CoSn2O5 (cobalt tin oxide) (space group Cmcm), 300 K; r2SCAN+U; median free path (heat carriers): 56 nm; median speed (heat carriers): 3.0 km/s; median lifetime (heat carriers): 14 ps
HP-KB3O5 (space group C2/c), at 600 K; r2SCAN; median free path (heat carriers): 1.3 nm; median speed (heat carriers): 2.5 km/s; median lifetime (heat carriers): 0.62 ps
FeNiLaCaO6 (space group Pc), 600 K; r2SCAN+U; median free path (heat carriers): 11 nm; median speed (heat carriers): 3.3 km/s; median lifetime (heat carriers): 3.2 ps
cobalt orthogermanate (space group R-3m), 300 K; r2SCAN+U; median free path (heat carriers): 100 nm; median speed (heat carriers): 3.6 km/s; median lifetime (heat carriers): 24 ps